Calculated properties

Crystal; Symmetry; Method; Remark; Result
ordered SrZr0.2Ti0.8O3; Cmmm; DFT-r2SCAN; -; "hole mass (along c) 1.6 m_e; hole mass (along a) 2.6 m_e; hole mass (along b) 3.5 m_e"
FeHoSi; P4/nmm; DFT-r2SCAN; 4f levels left out; computed band gap 0.0 eV